- single Cu adatom on TiN(111), with a full layer of O in the places of the next N, and H on one O in three, before reaction with the surface: RPBE (remark: the same calculation in r2SCAN+rVV10 missed its lab check; the intact adatom is only metastable; an idealized termination) adatom binding energy E<sub>b</sub>, free-atom reference (positive = bound) 0.49 eV